- nitrogen on the oxygen site with added hydrogen near the interface of a-Al2O3 on a-InGaZn4O7, in the amorphous InGaZn4O7, 2.2 Å away from interface 1: HISS (remark: one site in one model; the passivant doesn't stay bonded at the defect; includes a wider rearrangement of the stack; an unsure charge correction; its depth differs with its charge; the same calculation in HSE06 missed its lab check) (+6/+5) charge transition level above the VBM of amorphous InGaZn4O7 1.22 eV
- extra O atom at an interstitial site near the amorphous HfO2/amorphous InGaZn4O7 interface, 0.1 Å inside a-HfO2 from interface 2, coordinated by 1 O (q = +2) or by 2 Hf and 1 In (q = -2): HSE06 (remark: one site in one model; the defect moves or rebonds away from this site; not converged with the cell's size; this method missed its lab check) (0/-2) charge transition level above the VBM of amorphous InGaZn4O7 1.74 eV, E_CBM(a-InGaZn4O7) − ε(0/-2) 0.73 eV, (0/-2) charge transition level above the VBM of amorphous HfO2 1.76 eV, E_CBM(a-HfO2) − ε(0/-2) 3.80 eV